Calculated properties

HSE06 hybrid DFT run on monoclinic AlGa3Sc2N6 (space group C2/m, monoclinic) finished: calculated widest gap near the Fermi level = 2.931 eV, calculated gap between filled and empty levels = 2.931 eV
optB88-vdW run on B1 ZnO finished: calculated widest gap near the Fermi level = 1.047 eV, calculated gap between filled and empty levels = 1.047 eV; vs measured: ZnO (P63mc): band gap 3.37 eV (300 K)
r2SCAN meta-GGA run on high-pressure delta-V2O5, Se on the vanadium site, sublattice concentration 1/8 (remark: doubtful) finished: calculated widest gap near the Fermi level = 0.485 eV; vs measured: undoped V2O5 (Pmmn): band gap 2.1 eV
SCAN0 run on triclinic Ge6SSe4Te (space group P1, triclinic), neutral Se on the Ge site (site 6 of 6), calculated in a cell of 24 atoms (remark: doubtful) finished: calculated widest gap near the Fermi level = 0.450 eV, calculated gap between filled and empty levels = 0.450 eV